We ran CCSD(T)//ωB97X-D3(BJ) on the gas-phase dissociative ionization e⁻ + LaH(NMe2)2 → La(NMe2)2 + H⁺ + 2 e⁻ (remark: not checked against measurements) and found that its thermochemical threshold at 0 K is 16.45 eV.

When the gas-phase dissociative ionization e⁻ + HfMe(NMe2)2 → HfMe(NMe2) + NMe2⁺ (rearranged) + 2 e⁻ is calculated with r2SCAN-D4//ωB97X-D3(BJ) (remark: not checked against measurements; the spin-orbit correction may lower a closed shell slightly too much), the thermochemical threshold at 0 K is 9.92 eV.

We ran ωB97M-V//ωB97X-D3(BJ) on the gas-phase ion-pair formation e⁻ + Hf(vinyl)(NMe2)3 → Hf(vinyl)(NMe2)2⁺ + NMe2⁻ + e⁻ (remark: not checked against measurements) and found that its thermochemical threshold at 0 K is 9.13 eV.

We ran ωB97M-V//ωB97X-D3(BJ) on the gas-phase dissociative ionization e⁻ + Mg(SiMe3)2 → Mg(SiMe3) + SiMe3⁺ + 2 e⁻ (remark: not checked against measurements) and found that its thermochemical threshold at 0 K is 8.42 eV.

When the gas-phase dissociative electron attachment e⁻ + RhCp(CO)(thf) → RhCp(CO)⁻ + THF (thf: tetrahydrofuran) is calculated with ωB97M-V//ωB97X-D3(BJ) (remark: not checked against measurements), the thermochemical threshold at 0 K is -0.46 eV.

When the gas-phase dissociative electron attachment e⁻ + Mo(PhEt) → Mo⁻ + PhEt (PhEt: ethylbenzene) is calculated with CCSD(T)//ωB97X-D3(BJ) (remark: not checked against measurements; some of this molecule's thresholds have a large triples correction), the thermochemical threshold at 0 K is 0.67 eV.

We ran ωB97M-V//ωB97X-D3(BJ) on the gas-phase ion-pair formation e⁻ + BMe2(CH2Ph) → BMe2⁺ + CH2Ph⁻ + e⁻ (remark: not checked against measurements) and found that its thermochemical threshold at 0 K is 8.97 eV.

We ran ωB97M-V//ωB97X-D3(BJ) on the gas-phase dissociative electron attachment e⁻ + LaEt2(NH2) → LaEt2 + NH2⁻ (remark: not checked against measurements) and found that its thermochemical threshold at 0 K is 3.51 eV.

When the pyridine⁺ + WCl$_{5}$ + 2 e⁻ channel of gas-phase electron-impact ionization of WCl$_{5}$(py) (py: pyridine) is calculated with ωB97M-V//ωB97X-D3(BJ) (remark: not checked against measurements), the thermochemical threshold at 0 K is 10.43 eV.

We ran ωB97M-V//ωB97X-D3(BJ) on the gas-phase dissociative ionization e⁻ + Ge(Me-amd)2 → Ge(Me-amd)⁺ + Me-amd + 2 e⁻ (Me-amd: N,N'-dimethylacetamidinato) (remark: not checked against measurements) and found that its thermochemical threshold at 0 K is 8.68 eV.

We ran r2SCAN-D4//ωB97X-D3(BJ) on the gas-phase dissociative electron attachment e⁻ + SiF3(hmds) → SiF2(hmds) + F⁻ (hmds: bis(trimethylsilyl)amido) (remark: not checked against measurements) and found that its thermochemical threshold at 0 K is 3.58 eV.

When the gas-phase ion-pair formation e⁻ + TiF2(NMe2)2 → TiF2(NMe2)⁻ + NMe2⁺ (rearranged) + e⁻ is calculated with ωB97M-V//ωB97X-D3(BJ) (remark: not checked against measurements; a ground state's spin is unsure), the thermochemical threshold at 0 K is 8.26 eV.

We ran ωB97M-V//ωB97X-D3(BJ) on the gas-phase dissociative electron attachment e⁻ + Fe(cod) → Fe⁻ + cod (cod: 1,5-cyclooctadiene) (remark: not checked against measurements; spin-contaminated) and found that its thermochemical threshold at 0 K is 0.54 eV.

When the gas-phase dissociative ionization e⁻ + SeCl(OSiMe3) → SeCl + OSiMe3⁺ (rearranged) + 2 e⁻ is calculated with B2GP-PLYP-D3(BJ)//ωB97X-D3(BJ) (remark: not checked against measurements), the thermochemical threshold at 0 K is 8.80 eV.

When the gas-phase ion-pair formation e⁻ + As(NH2)(OtBu)2 → As(NH2)(OtBu)⁺ + OtBu⁻ + e⁻ is calculated with B2GP-PLYP-D3(BJ)//ωB97X-D3(BJ) (remark: not checked against measurements), the thermochemical threshold at 0 K is 7.74 eV.

When the gas-phase ion-pair formation e⁻ + Zr(GeH3)(NMe2)3 → Zr(NMe2)3⁺ + GeH3⁻ + e⁻ is calculated with PBE0-D3(BJ)//ωB97X-D3(BJ) (remark: not checked against measurements), the thermochemical threshold at 0 K is 6.45 eV.

We ran CCSD(T)//ωB97X-D3(BJ) on the gas-phase dissociative electron attachment e⁻ + MoO2(OiPr) → MoO(OiPr) + O⁻ (remark: not checked against measurements; some of this molecule's thresholds have a large triples correction) and found that its thermochemical threshold at 0 K is 5.06 eV.

We ran PBE0-D3(BJ)//ωB97X-D3(BJ) on the gas-phase dissociative electron attachment e⁻ + TeMe(NEt2) → TeMe⁻ + NEt2 (remark: not checked against measurements) and found that its thermochemical threshold at 0 K is -0.01 eV.

We ran r2SCAN-D4//ωB97X-D3(BJ) on the gas-phase dissociative electron attachment e⁻ + Sc(allyl)3 → Sc(allyl)2⁻ + allyl (remark: not checked against measurements; a ground state's spin is unsure) and found that its thermochemical threshold at 0 K is 2.43 eV.

We ran B2GP-PLYP-D3(BJ)//ωB97X-D3(BJ) on the gas-phase dissociative electron attachment e⁻ + Mo(CO)(PMe3) → Mo(PMe3)⁻ (as loosely held pieces) + CO (remark: not checked against measurements; spin-contaminated) and found that its thermochemical threshold at 0 K is 1.71 eV.

We ran CCSD(T)//ωB97X-D3(BJ) on the gas-phase dissociative electron attachment e⁻ + InMe2(tBu) → InMe2 + tBu⁻ (remark: not checked against measurements) and found that its thermochemical threshold at 0 K is 2.31 eV.

We ran CCSD(T)//ωB97X-D3(BJ) on the gas-phase DEA pathway of TiCl$_{4}$(PH$_{3}$) with TiCl$_{4}$⁻ as the ionic fragment and PH$_{3}$ as the neutral fragment (remark: not checked against measurements; some of this molecule's thresholds have a large triples correction) and found that its thermochemical threshold at 0 K is -2.58 eV.

When the gas-phase dissociative electron attachment e⁻ + PdCpH → PdCp + H⁻ is calculated with r2SCAN-D4//ωB97X-D3(BJ) (remark: not checked against measurements; a structure keeps a stray imaginary mode), the thermochemical threshold at 0 K is 1.95 eV.

When the ionizing electron–Cr(C$_{6}$H$_{6}$)(CO)$_{2}$ collision producing Cr(C$_{6}$H$_{6}$)(CO) + CO⁺ + 2e in the gas phase is calculated with B2GP-PLYP-D3(BJ)//ωB97X-D3(BJ) (remark: not checked against measurements; a ground state's spin is unsure; spin-contaminated), the thermochemical threshold at 0 K is 15.59 eV.

We ran CCSD(T)//ωB97X-D3(BJ) on the electron-induced loss of a singly charged chlorine cation from gas-phase CoCl(CO)$_{3}$ leaving neutral Co(CO)$_{3}$ and 2 free electrons (remark: not checked against measurements; some of this molecule's thresholds have a large triples correction; a ground state's spin is unsure; spin-contaminated) and found that its thermochemical threshold at 0 K is 16.39 eV.

When the gas-phase reaction SeH(hmds) + e⁻ → SeH + hmds⁻ (hmds: bis(trimethylsilyl)amido) is calculated with PBE0-D3(BJ)//ωB97X-D3(BJ) (remark: not checked against measurements), the thermochemical threshold at 0 K is 0.07 eV.

We ran CCSD(T)//ωB97X-D3(BJ) on the electron-induced loss of a singly charged chlorine cation from gas-phase ZrCl$_{4}$(CO) leaving neutral ZrCl$_{3}$(CO) and 2 free electrons (remark: not checked against measurements) and found that its thermochemical threshold at 0 K is 17.51 eV.

When the gas-phase DEA pathway of GeCl$_{3}$(NSi$_{2}$H$_{6}$) with GeCl$_{3}$⁻ as the ionic fragment and NSi$_{2}$H$_{6}$ as the neutral fragment is calculated with CCSD(T)//ωB97X-D3(BJ) (remark: not checked against measurements), the thermochemical threshold at 0 K is 0.18 eV.

We ran PBE0-D3(BJ)//ωB97X-D3(BJ) on the gas-phase dissociative electron attachment e⁻ + CoCp(CO)(NMe3) → CoCp(CO)⁻ + NMe3 (remark: not checked against measurements; a ground state's spin is unsure) and found that its thermochemical threshold at 0 K is -0.21 eV.

When the gas-phase dissociative electron attachment e⁻ + Al(OH)(Me-amd)2 → Al(Me-amd)2 + OH⁻ (Me-amd: N,N'-dimethylacetamidinato) is calculated with PBE0-D3(BJ)//ωB97X-D3(BJ) (remark: not checked against measurements), the thermochemical threshold at 0 K is 3.84 eV.

We ran B2GP-PLYP-D3(BJ)//ωB97X-D3(BJ) on the gas-phase dissociative ionization e⁻ + Mn(OH)(Me-amd) → Mn(Me-amd) + OH⁺ + 2 e⁻ (Me-amd: N,N'-dimethylacetamidinato) (remark: not checked against measurements) and found that its thermochemical threshold at 0 K is 17.35 eV.

When the gas-phase ion-pair formation e⁻ + Hdmamp → CH3C(CH2)(CH3)OH⁻ + NMe2⁺ (rearranged) + e⁻ (parent molecule: 1-dimethylamino-2-methyl-2-propanol) is calculated with r2SCAN-D4//ωB97X-D3(BJ) (remark: not checked against measurements), the thermochemical threshold at 0 K is 8.48 eV.